| formula | symmetry | theory | lightness (L*) | a* | b* | C* value in CIELAB color space |
|---|---|---|---|---|---|---|
| Zr4C2BiP | P-6m2 | r2SCAN | 78 | -1 | 14 | 14 |
| Cu2Se3S | Pm | r2SCAN | 57 | 1 | -14 | 14 |
| La2Cu2SnSi | P-6m2 | r2SCAN | 71 | 3 | 3 | 4 |
| Mg2InN | Cmcm | r2SCAN | 82 | 0.00 | -1 | 1 |